compound & space group & system & method & remark & result \\
\hline
GeSi$_6$ & I4$_1$/amd, No. 141 & substitutional arsenic on the silicon site (As$_{\mathrm{Si}}$) (site 2 of 3), 4.17% As & GFN1-xTB (tight binding) & - & calculated occupied-unoccupied gap 0.000 eV \\
Cd$_2$Hg$_2$SSe$_3$ & R3m, No. 160 & - & vdW-DF3-opt2 & - & calculated occupied-unoccupied gap 0.000 eV \\
LaAlSe3 & C2/m & As substituting for Se (next to 2 Al), 1 in 18 & HSE06 & - & calculated occupied-unoccupied gap 0.956 eV; total spin moment per cell 1 μB; maximum site-projected spin moment 0.311 μB \\
breyite (CaSiO3) & P-1 & H substituting for O (site 1 of 9), 1 in 36 & DD-RSH-CAM & - & calculated occupied-unoccupied gap 0.000 eV \\
antifluorite Li$_6$CoO$_4$ & - & substitutional cadmium on the lithium site (Cd$_{\mathrm{Li}}$) (site 2 of 2), 1 in 24 & PBEsol & - & calculated occupied-unoccupied gap 0.000 eV \\
HgC$_4$N$_2$H$_4$Br$_2$ & C2/m, No. 12 & neutral vacancy on the bromine sublattice (V$_{\mathrm{Br}}$), 26-atom cell & GW (G0W0@r2SCAN) & - & calculated occupied-unoccupied gap 1.885 eV \\
Cs$_5$Nb$_2$S$_4$Br$_9$ & Immm, No. 71 & neutral niobium-on-bromine antisite (Nb$_{\mathrm{Br}}$) (site 1 of 3), 40-atom cell & vdW-DF2 & - & calculated occupied-unoccupied gap 0.346 eV \\
Mg$_2$Pb$_5$S$_4$Se$_3$ & Cm, No. 8 & substitutional phosphorus on the selenium site (P$_{\mathrm{Se}}$) (site 2 of 3), 1 in 9 & PBEsol & - & calculated occupied-unoccupied gap 0.000 eV \\
Cu2HgSnTe4 & I-42m & Pb substituting for Cu, 25% Pb & LDA & - & calculated occupied-unoccupied gap 0.000 eV \\
In$_5$Ga$_3$As$_8$ & R3, No. 146 & - & HSE06 & - & calculated occupied-unoccupied gap 0.048 eV \\
In7GaTe4Se4 & Pm & Bi substituting for Te (site 1 of 4), 1 in 8 & r2SCAN+D3(BJ) & doubtful: the moment doesn't fit the electron count, so bands are partly filled on this k-mesh & calculated occupied-unoccupied gap 0.000 eV \\
CsLi$_2$BiBr$_6$ & R-3, No. 148 & substitutional nickel on the lithium site (Ni$_{\mathrm{Li}}$), 1 in 6 & HSE06 & - & calculated occupied-unoccupied gap 1.415 eV; total spin moment per cell 1 μB; maximum site-projected spin moment 0.959 μB \\
BaN$_3$Cl & P2$_1$/m, No. 11 & neutral nitrogen-on-chlorine antisite (N$_{\mathrm{Cl}}$), 30-atom cell & PBEsol & - & calculated occupied-unoccupied gap 0.684 eV \\
Hg4S2SeTe & I-42m & As substituting for Te, 1 in 4 & PBEsol & - & calculated occupied-unoccupied gap 0.000 eV \\
BaSiP$_2$O$_8$ & C2/m, No. 12 & substitutional molybdenum on the silicon site (Mo$_{\mathrm{Si}}$), 1 in 4 & HSE06 & - & calculated occupied-unoccupied gap 2.042 eV; total spin moment per cell 2 μB; maximum site-projected spin moment 1.210 μB \\
HgZnSe$_2$ & P3m1, No. 156 & - & SOGGA & - & calculated occupied-unoccupied gap 0.000 eV \\
In2Ga3Sb5 & F222 & Hg substituting for Ga (site 2 of 2), 1 in 9 & PBEsol & - & calculated occupied-unoccupied gap 0.000 eV \\
Cs2AsTe3 & P21/c & neutral As vacancy, 24-atom cell & evGW0@r2SCAN & - & calculated occupied-unoccupied gap 1.231 eV \\
SrClBr & Pm, No. 6 & neutral vacancy on the strontium sublattice (V$_{\mathrm{Sr}}$) (next to 4 Br and 3 Cl), 24-atom cell & RS-DDH & - & calculated occupied-unoccupied gap 4.130 eV \\
Ba$_2$CuBiO$_6$ & I4/mmm, No. 139 & neutral vacancy on the bismuth sublattice (V$_{\mathrm{Bi}}$), 40-atom cell & HSE06 & - & calculated occupied-unoccupied gap 0.038 eV; maximum site-projected spin moment 0.742 μB \\
chalcostibite CuSbS$_2$ & Pnma, No. 62 & substitutional titanium on the copper site (Ti$_{\mathrm{Cu}}$), 12.5% Ti & HSE06 & doubtful: the moment doesn't fit the electron count, so bands are partly filled on this k-mesh & calculated occupied-unoccupied gap 0.000 eV; total spin moment per cell 0.500 μB; maximum site-projected spin moment 0.561 μB \\
tavorite LiCoSO$_4$F & - & substitutional iron on the cobalt site (Fe$_{\mathrm{Co}}$) (site 1 of 2), 1 in 4 & HSE06 & - & calculated occupied-unoccupied gap 3.365 eV; total spin moment per cell 13 μB; maximum site-projected spin moment 3.590 μB \\
Lu$_2$GeSiO$_7$ & Cm, No. 8 & substitutional gallium on the silicon site (Ga$_{\mathrm{Si}}$), 1 in 4 & MN15 & - & calculated occupied-unoccupied gap 4.319 eV; total spin moment per cell 1 μB; maximum site-projected spin moment 0.691 μB \\
TaNb$_2$P$_3$ & Cm, No. 8 & neutral hydrogen interstitial (H$_{\mathrm{i}}$), 48-atom cell & PBEsol & doubtful: it relaxed to a cell whose proportions differ from the given one's by over 8% & calculated occupied-unoccupied gap 0.000 eV \\
Pb$_2$SnSSe$_2$ & P-3m1, No. 164 & - & AM05 & - & calculated occupied-unoccupied gap 0.046 eV \\
Ga$_5$Al$_2$Sb$_7$ & P1, No. 1 & substitutional silicon on the gallium site (Si$_{\mathrm{Ga}}$) (site 1 of 3), 1 in 10 & LDA & - & calculated occupied-unoccupied gap 0.000 eV \\
W2S2SeTe & P3m1 & - & HSE06 & - & calculated occupied-unoccupied gap 0.354 eV \\
Ge$_3$Si & Pmc2$_1$, No. 26 & substitutional arsenic on the germanium site (As$_{\mathrm{Ge}}$) (site 3 of 3), 1 in 24 & optB88-vdW & - & calculated occupied-unoccupied gap 0.000 eV \\
HgZnTe$_2$ & Pmn2$_1$, No. 31 & substitutional selenium on the tellurium site (Se$_{\mathrm{Te}}$) (next to 3 Hg and 1 Zn), 1 in 16 & rev-vdW-DF2 & - & calculated occupied-unoccupied gap 0.037 eV \\
Cd$_2$Hg$_3$Te$_5$ & Cm, No. 8 & neutral vacancy on the cadmium sublattice (V$_{\mathrm{Cd}}$), 30-atom cell & PBEsol & - & calculated occupied-unoccupied gap 0.000 eV \\
SbSe2 & - & neutral Se vacancy in a sheet, 48-atom cell & HSE06 & - & calculated occupied-unoccupied gap 0.000 eV \\
TaAs2 & C2/m & - & HSE06 & - & calculated occupied-unoccupied gap 0.028 eV \\